First-principles data

formula & symmetry & method & electronic specific heat coefficient γ calculated with r2SCAN [mJ/(mol K²)] \\
\hline
Tc4GeSi & P4/mmm & r2SCAN with the coupling to phonons & 9.25 \\
Zr2Nb2C3O & R-3m & r2SCAN with the coupling to phonons & 9.47 \\